Computed values

| Compound | Symmetry | Method | Result | experiment |
|---|---|---|---|---|
| La3Pd3SbP2 | P63mc, hexagonal | DFT (r2SCAN) | formation energy -1.34 eV per atom | - |
| NaH | Fm-3m, cubic | DFT-PBE | density 1.41 g/cm³; energy above competing phases -196 meV/atom; cohesive energy 1.87 eV/atom | density = 1.36 g/cm³ (rock salt, X-ray density), cohesive energy = 1.98 eV per atom |